Simulation summary

formula & space group & theory & net spin moment [μ_B/atom] \\
\hline
MoNi$_8$W & No. 83 & r²SCAN & 0.00 \\